DFT results

Q: What does B3LYP-D4/C-PCM with no outer waters give for aqueous [Ir(OH)2(H2O)4]²⁺ (octahedral, doublet)?
A: The Ir–O(hydroxide) bond distance is 1.908 Å, the min. Ir–water bond length is 2.055 Å and the longest Ir–water bond distance is 2.099 Å.

Task: estimate the transition-state theory on optB88-vdW//r²SCAN+rVV10 result for the reaction Hf(NMe2)4 → C8H23HfN4* + H* (by C-H scission; Hf(NMe2)4 = tetrakis(dimethylamido)hafnium) at a full inhibitor layer of hexamethyldisilazane (bound by SiMe3(NHSiMe3) → Si2C6H18N* + ½ H2; 1.9 per nm²) on clean (0001) facet of Ru (at a gas pressure of 10 Pa, in a 1.57 nm² simulation cell) (remark: not checked against measurements; other bonds change too; with estimated vibrations).
Answer: log10 of the rate constant from the adsorbed state in s⁻¹ at 250 °C 1.5

Task: estimate the r²SCAN+rVV10 result for wurtzite GaN with Lu on 8.33% of the cation sites ((0001) film at 0% biaxial strain, one quasi-random Ga44Lu4N48 cell) (remark: not checked against measurements).
Answer: longitudinal acoustic velocity along c (open circuit) 7.33 km/s

Q: What does r2SCAN give for a Ga atom (bonded to 4 O; 3.48 Å from the defect) at an O vacancy holding two H (charge 0; as two H on metals; the missing O was bonded to 3 In; nearest metals In at 2.0 Å, In at 2.2 Å, In at 2.3 Å, Ga at 3.0 Å and Zn at 3.1 Å) in amorphous In-Ga-Zn-O (In:Ga:Zn = 4:2:3) (remark: such values missed their lab check; a learned potential made the glass)?
A: The ⁷¹Ga C_Q is 19.8 MHz and the quadrupolar asymmetry parameter ηQ is 0.77.

Q: What does harmonic transition-state theory on RPBE//rev-vdW-DF2 give for the reaction SiI3CH2CHCH2* → CH2CHCH2* + SiI3* on Si-terminated PtSi(011) (axes b < a < c) (remark: a much lower path may exist; only an estimate, as no saddle converged)?
A: The log10 k_fwd (s⁻¹) at 200 °C is 0.0, the log10 k_fwd (s⁻¹) at 300 °C is 2.5, the log10 k_fwd (s⁻¹) at 400 °C is 4.3 and the log10 γ at 300 °C, γ = reaction probability per gas-surface collision is -13.2.

Task: estimate the HSE06-D3//r²SCAN+rVV10 result for GeCl4 adsorbed on silicon (100)-(2×1) terminated with one H per dimer atom (coverage 0.85 per nm², reacted: split into GeCl3 (on Si) and Cl (on Si), 1 Ge-Cl bond opened) (remark: not checked against measurements; other products may be lower).
Answer: reactive chemisorption energy, gas-phase reference (negative = exothermic) -1.00 eV

Task: estimate the RPBE ΔSCF on r²SCAN+rVV10 geometries result for an F atom (bonded to 2 W of the surface; one of 2 alike) of reacted hexafluorobutadiene (split into 3 × F (on W) and C4F3 (on W)) on uncovered (110) face of tungsten (coverage 0.88 × 10¹⁴ cm⁻²) (remark: its lab check passed, but had no case like this; other products may be lower).
Answer: F 1s BE (vs. EF, one-point calibration to experiment) 684.18 eV

Task: estimate the r²SCAN+rVV10 result for ZnMe2 adsorbed on bare CoSi2(111), ending in a Si-Co-Si trilayer (coverage 0.91 per nm², intact) (remark: not checked against measurements; at best metastable, as a reacted form is lower in r2SCAN+rVV10).
Answer: adsorbate binding energy Eb (more negative = stronger binding) -0.44 eV

Q: What does r2SCAN give for interstitial Na diffusion in MgO (path: the lowest for long-range travel, charge +1) (remark: a rival form or path lies close; not checked against measurements)?
A: The diffusion barrier at -1.5% volume change under isotropic (hydrostatic) strain is 0.370 eV, the diffusion barrier at +1.5% volume change under isotropic (hydrostatic) strain is 0.307 eV, the lowest migration barrier over all orientations under -2% biaxial strain in the (001) plane is 0.247 eV, the migration energy at -1% strain under uniaxial stress along [110], most favorable orientation is 0.295 eV and the migration energy at +1% strain under uniaxial stress along [110], most favorable orientation is 0.183 eV.

Q: What does RPBE//rev-vdW-DF2 give for PH2* dissociation to PH* + H* at the (0001) surface of cobalt (remark: not checked against measurements)?
A: The reaction energy at infinite separation of the adsorbed species is -0.45 eV.

Q: What does PBE0-D3(BJ) give for the gas-phase reaction ZnHF → Zn + HF (remark: not checked against measurements)?
A: The ΔH^‡(298 K), single step is 269.4 kJ mol⁻¹ and the single-step entropy of activation, ΔS‡, at 298 K and 1 bar is 19 J/(mol K).

Task: estimate the r2SCAN result for an extra Al atom in silicon-rich hydrogenated amorphous silicon nitride (SiN:H) with 13% H (charge +1, mean over cells) (remark: the glass is a bond-switching model).
Answer: net spin moment at the migration saddle point 0 Bohr magnetons, distance between Al and the closest neighboring atom in the activated state of migration 1.94 Å and elastic strain energy of the glass network at the migration transition state 1.21 eV

Q: What does r2SCAN give for an In atom (bonded to 5 O; 3.48 Å from the defect) at an O vacancy (charge 0; the missing O was bonded to 2 In and 2 Ga; nearest metals In at 2.1 Å, In at 2.1 Å, Ga at 2.1 Å, Ga at 2.4 Å and In at 3.5 Å) in amorphous In-Ga-Zn-O (In:Ga:Zn = 3:2:1) (remark: such values missed their lab check, which had only other elements; a learned potential made the glass)?
A: The quadrupole coupling constant C_Q of ¹¹⁵In is -96 MHz and the quadrupolar asymmetry parameter ηQ is 0.22.

Task: estimate the r²SCAN+rVV10 result for GaMe3 adsorbed on fluorinated wurtzite ZnO(10-10), with 11.9 F per nm² (coverage 0.75 per nm², intact) (remark: partly dissociated, with a bond stretched by over 18%; the surface is metastable, as it has a lower form; at best metastable, as a reacted form is lower in r2SCAN+rVV10; a bond of the surface opens).
Answer: total Bader charge summed over the adsorbate atoms, net of nuclear charge 0.33 e and vacuum level shift upon adsorption -1.13 eV

Task: estimate the PBEsol result for Pt5TlP (P4/mmm) (r2SCAN structure).
Answer: a-axis ρ₀λ figure of merit in the constant-mean-free-path approximation 30.1 ×10⁻¹⁶ Ω m², ρ₀λ product along c (constant mean free path approximation) 20.3 ×10⁻¹⁶ Ω m² and ρλ (constant λ, from direction-averaged σ) 25.9 ×10⁻¹⁶ Ω m²

Task: estimate the harmonic transition-state theory on RPBE//rev-vdW-DF2 result for surface decomposition of MoOCl3* to MoCl3* + O* on the Si termination of Mo3Si(110) (remark: the barrier may be too low, as DFT didn't follow the whole path).
Answer: log10 k_fwd (s⁻¹) at 200 °C 9.2, log10 k_fwd (s⁻¹) at 300 °C 10.0, log10 k_fwd (s⁻¹) at 400 °C 10.5, 300 °C reverse rate constant per site at unit coverages, log10(k/s⁻¹) 6.5 and log10 γ at 300 °C, γ = reaction probability per gas-surface collision -0.3